DFT results

With LAK with a full core hole on r2SCAN geometries, we obtain for an O atom (neighbours In at 2.08 Å (which has 5 O), In at 2.11 Å (5 O), In at 2.14 Å (6 O)) in InGaZnO₄ in the amorphous phase (no defects, quench #4, broadening = 1 eV, energy calibrated to expt. ZnO peak) (remark: such values missed their lab check; a learned potential made the glass) an onset energy of the oxygen K-edge NEXAFS spectrum at the 0.25 Mb level of 531.11 eV, a centroid energy of the O K-edge absorption spectrum between 528 and 548 eV of 537.96 eV, an O K-edge XANES peak energy (peak 1 of 3) of 532.7 eV, an O K-edge XAS peak position (peak 2 of 3) of 537.0 eV and an O K-edge absorption peak energy (3rd of 3 peaks) of 542.1 eV.
With RPBE + transition-state theory with r2SCAN vibrations, we obtain for ScSi (Cmcm, orthorhombic) (Si-rich by 0.2 at.%) (remark: the same calculation in r2SCAN missed its lab check on diffusion in compounds; a lower path may exist) an activation energy for net-transport (not tracer) diffusion of Si along the a axis at 300 °C of 2.00 eV, a log₁₀(Da / cm² s⁻¹) for net Si transport at 100 °C (non-tracer) of -33.1, a log₁₀(Da / cm² s⁻¹) for net Si transport at 300 °C (non-tracer) of -23.6 and a log₁₀(Da / cm² s⁻¹) for net Si transport at 400 °C (non-tracer) of -21.0.